DFT results

Task: estimate the r2SCAN result for Pb substituting for Ga in hexagonal YGaO3 (space group P63cm) (1 in 6).
Answer: lattice constant a 6.118 Å, lattice constant c 11.85 Å, mean distance from the doped site to its 5 nearest neighbours 2.268 Å and change in volume per atom 4.210 %

Task: estimate the r2SCAN result for Hg at the Al position (HgAl) (next to 8 Al and 4 Ti) in TiMoAl6 (space group P4/mmm) (sublattice concentration 1/24).
Answer: density of states within about 0.4 eV of the Fermi level 0.305 states/eV per atom